When Al1 Pd4 Sn1 Y2 (space group P-3m1) is calculated with DFT-r2SCAN, the energy of formation is -0.92 eV/atom.
When Al1 Fe5 (space group Cmmm) is calculated with DFT-r2SCAN, the energy of formation is -0.11 eV/atom.
When Ti2Pd3Au6 (space group C2/m) is calculated with DFT-r2SCAN, the energy of formation is -0.40 eV/atom.
We ran DFT-r2SCAN on LuB12 (lutetium dodecaboride) (space group Fm-3m) and found that its energy of formation is -0.26 eV/atom.